Relaxed structures from a DFT study of Si on Al's site at the Al core of the 90° Shockley partial in AlAs (F-43m)

They can include metastable forms and reference structures, such as a clean host or a free molecule. Learned potentials proposed many of the starting structures, and made any amorphous part.

The defect in the dipole's cell (Al287As288Si, net moment 1 μB), relaxed in r2SCAN:
576
Lattice="19.6482 -19.728 0.0167 22.0094 19.728 -0.0284 0 0 16.0645" pbc="T T T"
As 20.43 -16.857 0.023
Al 22.719 -16.018 0.033
As 15.677 -13.562 0.023
As 22.628 -13.562 0.015
Al 18 -12.736 0.023
As 10.991 -10.271 0.033
As 17.976 -10.272 0.015
Al 20.298 -9.45 0.011
Al 13.325 -9.432 0.008
As 20.338 -6.988 0.007
Al 15.719 -6.15 0.003
Al 22.658 -6.163 0.001
Al 29.517 -6.244 0.015
Al 8.61 -6.128 0.025
As 29.555 -3.797 0.002
As 36.252 -3.761 0.02
As 8.517 -3.662 0.026
Al 3.816 -2.867 0.026
Al 18.214 -2.869 -0.002
Al 1.119 0.417 0.02
Al 35.896 0.362 -0.009
As 35.469 2.824 0.024
As 7.625 2.885 0.006
As 21.197 2.876 -0.01
Al 23.529 3.712 -0.012
Al 37.786 3.698 0.006
Al 16.687 3.76 -0.007
As 30.654 6.11 0.038
As 16.752 6.201 0.002
As 23.638 6.172 -0.003
Al 19.05 7.008 -0.003
Al 25.969 6.985 0.004
Al 32.993 6.962 0.018
As 12.156 9.422 -0.016
As 19.065 9.459 0.005
As 26.002 9.451 0.004
Al 14.457 10.229 0.023
Al 21.367 10.287 -0.001
Al 28.329 10.275 0.017
As 21.324 12.746 -0.002
As 28.301 12.745 0.004
Al 16.706 13.519 0.007
Al 23.631 13.568 -0.003
As 23.517 16.028 -0.012
Al 18.865 16.843 -0.005
As 3.474 -0.414 0.07
Al 7.934 0.423 0.057
Al 30.647 3.621 0.087
As 14.424 12.672 0.065
Al 31.847 -3.009 0.175
Al 13.981 0.61 0.241
As 32.246 -0.64 0.542
Al 11.65 0.611 1.333
As 12.256 -3.574 1.857
As 34.758 -0.518 1.945
Al 24.376 0.423 1.927
As 10.969 2.93 1.916
As 16.976 -16.849 2.032
Al 19.283 -16.019 2.034
As 19.174 -13.56 2.026
As 26.067 -13.524 1.998
Al 14.476 -12.767 2.033
Al 21.481 -12.736 2.024
As 14.475 -10.281 2.023
As 21.449 -10.278 2.016
As 28.34 -10.277 1.994
Al 23.757 -9.455 2.011
Al 30.657 -9.518 2.006
Al 9.828 -9.402 2.042
Al 16.811 -9.449 2.024
As 30.647 -7.088 2.007
As 16.855 -6.979 2.024
As 23.784 -6.999 2.007
As 9.84 -6.904 2.031
Al 19.194 -6.16 2.016
Al 26.093 -6.19 2.002
Al 12.191 -6.062 1.956
As 5.032 -3.674 2.04
As 19.33 -3.697 2.017
As 26.184 -3.73 1.996
Al 21.672 -2.862 2
Al 28.49 -2.937 2.002
Al 35.145 -2.92 2.044
Al 14.703 -2.816 1.983
As 28.801 -0.478 1.952
As 22.02 -0.411 1.982
Al 17.544 0.412 2.027
Al 39.337 0.423 1.991
As 4.222 2.87 2.014
As 17.766 2.872 2
As 24.697 2.874 1.986
Al 34.21 3.56 2.04
Al 20.071 3.708 2.002
Al 27.068 3.672 1.995
Al 6.478 3.762 1.99
Al 13.237 3.798 1.967
As 27.144 6.146 2.006
As 34.151 6.07 2.018
As 13.298 6.231 2.002
As 20.178 6.167 2.005
Al 8.716 7.014 1.96
Al 15.606 6.995 2.011
Al 22.489 7 2.006
Al 29.491 6.955 2.049
As 15.612 9.437 2.026
As 29.516 9.445 2.025
As 22.522 9.463 2.008
Al 17.907 10.265 2.013
Al 24.839 10.288 2.011
As 17.864 12.717 2.015
As 24.81 12.753 2.008
Al 20.154 13.555 2.008
Al 27.13 13.588 2.015
As 20.038 16.011 1.998
Al 22.325 16.849 1.996
As 22.018 19.306 1.994
Al 32.932 -6.266 2.107
Al 7.354 -2.801 2.074
As 15.268 -0.421 2.058
Al 4.647 0.428 2.071
As 31.773 2.76 2.136
As 32.893 -3.832 2.208
As 7.024 -0.349 2.184
Al 31.072 0.375 2.382
As 11.786 -0.388 3.653
Al 11.198 -2.76 3.927
Al 27.684 0.412 3.904
Al 35.879 0.403 3.912
Al 9.866 3.785 3.949
As 20.441 -16.853 4.041
Al 22.736 -16.022 4.042
As 15.686 -13.561 4.035
As 22.631 -13.567 4.03
Al 18.008 -12.737 4.032
Al 24.927 -12.74 4.023
As 10.99 -10.275 4.043
As 17.982 -10.275 4.027
As 24.887 -10.291 4.018
Al 20.303 -9.454 4.024
Al 27.19 -9.492 4.005
Al 13.315 -9.403 4.02
As 27.187 -7.055 4.009
As 20.342 -6.994 4.019
As 13.336 -6.909 3.997
Al 29.503 -6.334 4.012
Al 22.659 -6.167 4.015
Al 15.696 -6.123 4.028
Al 8.682 -6.011 4.044
As 29.497 -3.918 3.991
As 36.288 -3.757 4.043
As 15.8 -3.655 4.034
As 22.782 -3.707 4.009
Al 3.793 -2.876 4.039
Al 18.185 -2.851 4.02
Al 25.1 -2.882 4.002
As 3.459 -0.422 4.035
As 25.382 -0.425 3.98
As 38.24 -0.417 4.001
Al 1.135 0.422 4.019
Al 14.085 0.394 4.028
Al 20.916 0.423 4.02
As 28.214 2.836 4.028
As 14.325 2.865 3.958
As 21.209 2.876 4.006
As 35.479 2.851 4.034
As 7.565 3.007 4.01
Al 16.625 3.691 4.001
Al 23.54 3.71 3.997
Al 37.801 3.703 4.009
As 16.723 6.15 4.015
As 9.862 6.228 3.958
As 23.65 6.175 4.008
Al 12.16 7.02 4.005
Al 19.027 6.978 4.012
Al 25.981 6.998 4.01
Al 32.993 6.956 4.025
As 19.053 9.435 4.016
As 12.154 9.454 4.012
As 26.023 9.473 4.014
Al 14.466 10.224 4.038
Al 21.355 10.272 4.016
Al 28.354 10.316 4.025
As 21.315 12.731 4.015
As 28.361 12.806 4.016
Al 16.722 13.521 4.032
Al 23.62 13.557 4.014
As 23.501 16.016 4.007
Al 18.894 16.854 4.01
As 8.713 -3.491 4.051
As 18.573 -0.409 4.074
Al 30.634 3.607 4.131
As 30.651 6.099 4.078
As 14.447 12.659 4.072
Al 31.716 -3.039 4.219
Al 8.044 0.61 4.292
As 31.21 -0.62 4.743
Al 10.373 0.604 5.371
As 28.898 -0.618 5.761
As 34.863 -0.467 5.938
As 10.985 2.935 5.931
As 19.171 -13.561 6.044
As 26.068 -13.525 6.044
Al 14.513 -12.723 6.04
Al 21.481 -12.74 6.039
As 14.491 -10.25 6.026
As 21.446 -10.282 6.034
As 28.342 -10.274 6.013
Al 23.755 -9.463 6.028
Al 30.652 -9.497 6.036
Al 9.829 -9.404 6.049
Al 16.825 -9.439 6.032
As 30.646 -7.061 6.042
As 16.867 -6.977 6.023
As 23.778 -7.008 6.025
As 9.84 -6.907 6.048
Al 19.201 -6.159 6.025
Al 26.088 -6.213 6.019
Al 12.189 -6.062 6.025
As 26.164 -3.761 6.014
As 5.012 -3.702 6.038
As 19.335 -3.701 6.018
As 12.249 -3.572 6.02
Al 28.477 -3.035 5.987
Al 21.673 -2.866 6.017
Al 35.141 -2.931 6.036
Al 7.322 -2.812 6.046
As 22.021 -0.417 6.025
Al 24.337 0.441 6.001
Al 39.372 0.429 5.998
As 4.217 2.876 6.039
As 17.745 2.868 6.013
As 24.677 2.889 6.014
Al 13.273 3.73 5.975
Al 20.062 3.697 6.01
Al 27.034 3.705 6.009
Al 6.485 3.757 6.037
As 13.295 6.18 5.997
As 20.172 6.16 6.019
As 27.133 6.17 6.026
As 34.199 6.161 6.034
Al 8.719 7.011 5.975
Al 15.597 6.979 6.023
Al 22.486 6.99 6.016
As 15.61 9.425 6.042
As 22.518 9.453 6.022
As 29.511 9.462 6.039
Al 17.91 10.247 6.026
Al 24.836 10.275 6.022
As 17.877 12.696 6.028
As 24.802 12.739 6.02
Al 20.162 13.553 6.026
Al 27.12 13.568 6.018
As 20.051 16.013 6.019
Al 22.338 16.854 6.021
As 22.066 19.316 6.021
As 16.971 -16.848 6.052
Al 19.282 -16.021 6.05
Al 32.948 -6.285 6.095
Al 14.664 -2.794 6.06
As 6.756 -0.411 6.149
Al 4.484 0.418 6.083
Al 17.374 0.421 6.066
Al 34.292 3.692 6.054
Al 29.479 6.979 6.06
As 32.917 -3.847 6.164
As 14.985 -0.348 6.176
As 31.957 2.827 6.157
Al 32.628 0.442 6.435
As 10.236 -0.411 7.67
Al 10.847 -2.792 7.94
As 25.549 -0.417 7.94
Al 27.935 0.418 7.882
Al 35.969 0.392 7.919
Al 9.892 3.78 7.94
Al 24.929 -12.714 8.045
As 17.978 -10.268 8.045
As 24.903 -10.263 8.039
Al 27.211 -9.456 8.021
Al 13.324 -9.429 8.038
Al 20.3 -9.447 8.04
As 13.366 -6.953 8.012
As 20.34 -6.985 8.037
As 27.231 -7.004 8.029
Al 22.661 -6.161 8.032
Al 29.543 -6.217 8.044
Al 15.717 -6.149 8.034
As 29.609 -3.752 8.034
As 36.28 -3.792 8.032
As 15.851 -3.692 8.024
As 22.791 -3.697 8.026
Al 18.21 -2.868 8.03
Al 25.115 -2.864 8.012
As 18.566 -0.424 8.027
As 38.28 -0.432 8.006
Al 20.888 0.426 8.013
As 7.64 2.882 8.017
As 21.193 2.878 8.024
As 28.245 2.86 7.993
As 14.409 3.015 8.009
Al 23.525 3.716 8.021
Al 37.801 3.709 8.037
Al 16.694 3.763 8.025
As 9.859 6.217 7.977
As 16.756 6.204 8.033
As 23.635 6.175 8.03
Al 12.168 6.989 8.004
Al 19.053 7.009 8.031
Al 25.967 6.988 8.036
Al 32.991 6.97 8.042
As 12.158 9.425 8.015
As 19.068 9.46 8.039
As 26.001 9.454 8.037
Al 21.37 10.285 8.033
Al 28.329 10.278 8.048
As 21.328 12.743 8.036
As 28.302 12.748 8.035
Al 16.723 13.491 8.032
Al 23.635 13.567 8.032
As 23.525 16.027 8.031
Al 18.888 16.831 8.026
As 20.439 -16.852 8.063
Al 22.729 -16.016 8.053
As 15.68 -13.555 8.054
As 22.636 -13.558 8.05
Al 18.004 -12.732 8.051
As 10.989 -10.266 8.061
Al 8.612 -6.124 8.062
As 8.523 -3.66 8.069
Al 3.824 -2.864 8.059
As 3.479 -0.413 8.141
Al 1.136 0.423 8.089
Al 7.972 0.423 8.093
As 35.48 2.831 8.057
Al 30.644 3.629 8.111
As 30.653 6.115 8.066
Al 14.461 10.224 8.052
As 14.432 12.667 8.093
Al 31.929 -3.02 8.232
Al 13.988 0.618 8.275
As 32.486 -0.612 8.735
Al 11.66 0.615 9.367
As 34.767 -0.613 9.81
As 12.266 -3.58 9.893
As 28.829 -0.474 9.94
As 10.976 2.936 9.937
As 26.077 -13.554 10.044
As 21.45 -10.274 10.046
As 28.337 -10.281 10.026
Al 23.758 -9.451 10.044
Al 30.654 -9.527 10.036
As 30.642 -7.096 10.039
As 23.789 -6.994 10.038
Al 19.193 -6.16 10.046
Al 26.098 -6.186 10.032
Al 12.197 -6.067 9.992
As 19.329 -3.697 10.047
As 26.193 -3.724 10.021
Al 21.67 -2.86 10.03
Al 28.502 -2.935 10.029
Al 14.71 -2.823 10.017
As 22.018 -0.409 10.013
Al 24.371 0.428 9.958
Al 39.318 0.431 10.033
As 17.765 2.871 10.036
As 24.695 2.878 10.017
Al 6.487 3.725 9.996
Al 20.071 3.709 10.038
Al 27.065 3.677 10.026
Al 13.245 3.802 9.993
As 27.143 6.149 10.039
As 34.148 6.082 10.043
As 13.299 6.233 10.031
As 20.178 6.169 10.041
Al 8.716 7.011 9.982
Al 15.609 6.993 10.042
Al 22.49 7.003 10.041
As 22.525 9.466 10.044
Al 17.908 10.26 10.049
Al 24.843 10.293 10.045
As 24.819 12.761 10.044
Al 20.156 13.55 10.044
Al 27.141 13.599 10.046
As 20.038 16.007 10.039
Al 22.324 16.849 10.033
As 21.993 19.304 10.038
As 16.978 -16.843 10.066
Al 19.286 -16.011 10.066
As 19.171 -13.555 10.058
Al 14.476 -12.763 10.062
Al 21.479 -12.731 10.051
As 14.475 -10.278 10.053
Al 9.83 -9.405 10.074
Al 16.811 -9.449 10.054
As 16.856 -6.978 10.054
As 9.846 -6.909 10.063
Al 32.935 -6.312 10.143
As 5.05 -3.653 10.077
Al 35.149 -3.044 10.057
Al 7.386 -2.804 10.13
As 15.254 -0.424 10.102
Al 4.642 0.446 10.133
Al 17.535 0.411 10.068
As 4.221 2.879 10.051
Al 34.198 3.581 10.06
Al 29.488 6.961 10.078
As 15.613 9.434 10.058
As 29.516 9.45 10.056
As 17.865 12.713 10.055
As 31.763 2.782 10.168
As 32.891 -3.879 10.269
As 7.07 -0.314 10.293
Al 31.068 0.405 10.444
As 11.751 -0.385 11.687
Al 27.706 0.405 11.917
As 24.885 -10.296 12.049
Al 27.187 -9.497 12.038
As 27.182 -7.059 12.041
As 20.341 -6.995 12.049
As 13.34 -6.913 12.031
Al 29.499 -6.344 12.046
Al 22.657 -6.165 12.043
As 29.486 -3.926 12.021
As 22.783 -3.705 12.035
Al 25.101 -2.88 12.026
Al 11.213 -2.772 11.961
As 25.398 -0.424 11.998
As 38.114 -0.424 11.981
Al 35.727 0.407 11.972
As 14.32 2.864 11.989
As 21.21 2.877 12.04
Al 16.625 3.69 12.036
Al 23.542 3.71 12.032
Al 37.789 3.697 12.037
Al 9.894 3.795 11.961
As 16.72 6.148 12.049
As 9.85 6.228 11.989
As 23.651 6.175 12.042
Al 12.158 7.009 12.036
Al 19.025 6.979 12.048
Al 25.982 6.998 12.046
As 12.147 9.443 12.044
As 26.025 9.473 12.048
As 28.363 12.808 12.05
Al 23.621 13.558 12.048
As 23.501 16.017 12.043
Al 18.87 16.85 12.037
As 20.438 -16.849 12.074
Al 22.728 -16.007 12.072
As 15.674 -13.567 12.067
As 22.624 -13.558 12.062
Al 17.999 -12.74 12.065
Al 24.923 -12.745 12.051
As 10.992 -10.277 12.075
As 17.977 -10.278 12.058
Al 20.298 -9.455 12.054
Al 13.317 -9.406 12.055
Al 15.701 -6.127 12.062
Al 8.69 -6.031 12.078
As 36.268 -3.763 12.099
As 15.806 -3.659 12.068
As 8.736 -3.507 12.088
Al 3.793 -2.874 12.072
Al 18.189 -2.853 12.053
As 3.432 -0.423 12.065
As 18.576 -0.41 12.108
Al 1.106 0.425 12.053
Al 14.068 0.398 12.069
Al 20.919 0.423 12.054
As 28.214 2.834 12.055
As 35.449 2.856 12.053
As 7.584 2.966 12.062
As 30.647 6.112 12.108
Al 32.992 6.956 12.06
As 19.052 9.436 12.054
Al 14.463 10.207 12.073
Al 21.355 10.272 12.052
Al 28.356 10.316 12.059
As 14.443 12.639 12.114
As 21.315 12.732 12.052
Al 16.714 13.509 12.071
Al 30.623 3.628 12.167
Al 31.701 -3.05 12.265
Si 8.051 0.638 12.328
As 31.177 -0.629 12.735
Al 10.371 0.605 13.403
As 28.885 -0.632 13.79
As 28.336 -10.282 14.046
As 26.148 -3.767 14.041
Al 28.46 -3.05 14.021
Al 21.678 -2.867 14.048
As 34.785 -0.459 14.016
Al 24.355 0.436 14.029
Al 39.282 0.417 14.009
As 10.954 2.93 13.961
As 17.744 2.867 14.048
As 24.682 2.885 14.046
Al 13.266 3.713 14.007
Al 20.063 3.697 14.044
Al 27.039 3.697 14.046
As 13.282 6.166 14.032
Al 8.716 7.006 14.015
Al 22.488 6.991 14.05
As 20.032 16.02 14.049
Al 22.32 16.857 14.047
As 22 19.316 14.029
As 16.953 -16.853 14.077
Al 19.268 -16.025 14.08
As 19.161 -13.565 14.076
As 26.068 -13.538 14.066
Al 14.509 -12.728 14.077
Al 21.47 -12.741 14.073
As 14.491 -10.254 14.06
As 21.439 -10.284 14.066
Al 23.747 -9.463 14.055
Al 30.648 -9.507 14.07
Al 9.832 -9.412 14.085
Al 16.824 -9.442 14.066
As 30.634 -7.074 14.076
As 16.869 -6.98 14.057
As 23.769 -7.01 14.054
As 9.846 -6.916 14.084
Al 32.935 -6.295 14.13
Al 19.203 -6.161 14.058
Al 26.079 -6.218 14.051
Al 12.194 -6.068 14.059
As 5.023 -3.683 14.07
As 19.34 -3.704 14.05
As 12.257 -3.576 14.055
Al 35.099 -2.919 14.09
Al 7.344 -2.816 14.056
Al 14.673 -2.798 14.095
As 6.776 -0.363 14.081
As 22.035 -0.419 14.053
Al 4.463 0.442 14.083
Al 17.377 0.42 14.098
As 4.206 2.891 14.067
Al 6.477 3.747 14.102
Al 34.272 3.686 14.097
As 20.173 6.16 14.052
As 27.136 6.164 14.059
As 34.195 6.156 14.068
Al 15.589 6.97 14.059
Al 29.479 6.978 14.098
As 15.604 9.416 14.081
As 22.522 9.455 14.056
As 29.512 9.461 14.072
Al 17.902 10.249 14.063
Al 24.84 10.28 14.056
As 17.866 12.701 14.072
As 24.809 12.746 14.053
Al 20.151 13.558 14.057
Al 27.129 13.577 14.054
As 32.888 -3.864 14.203
As 14.985 -0.349 14.206
As 31.935 2.84 14.177
Al 32.511 0.438 14.459
As 10.199 -0.411 15.68
Al 27.954 0.405 15.933
As 13.368 -6.955 16.047
Al 25.115 -2.867 16.048
Al 10.841 -2.799 15.962
As 25.558 -0.422 15.975
As 38.24 -0.427 16.042
Al 20.899 0.423 16.041
As 28.249 2.85 16.029
As 14.4 3.01 16.043
Al 9.878 3.776 15.993
As 9.856 6.213 16.015
Al 12.165 6.986 16.042
Al 24.919 -12.713 16.068
As 24.892 -10.267 16.063
Al 27.2 -9.47 16.056
As 27.209 -7.023 16.061
As 15.853 -3.692 16.06
As 22.79 -3.7 16.059
As 18.577 -0.426 16.053
